Calculated properties

crystal, symmetry, case, functional, remark, result
monoclinic HfO2, P21/c, "Ti on Hf's site next to interstitial N, charge +2, C1 symmetry, local vibrational mode: the highest of 2", r2SCAN, "its lab check passed, but had no case like this", harmonic wavenumber 1097 cm-1; harmonic wavenumber (¹⁵N in place of ¹⁴N at the defect's N) 1075 cm-1
the gas-phase protolysis WH2Cp2 + CH3C(O)OH → WH(CH3C(O)O)Cp2 + H2, -, -, transition-state theory with Eckart tunneling on PBE0-D3(BJ)//ωB97X-D3(BJ), the same calculation in ωB97M-V missed its lab check on rates, "log10 of the rate constant in cm³ molecule⁻¹ s⁻¹ (100 °C, high-pressure limit) -37.2; log10 of the rate constant in cm³ molecule⁻¹ s⁻¹ (200 °C, high-pressure limit) -32.4; log10 of the rate constant in cm³ molecule⁻¹ s⁻¹ (300 °C, high-pressure limit) -29.2; log10 of the rate constant in cm³ molecule⁻¹ s⁻¹ (400 °C, high-pressure limit) -26.9"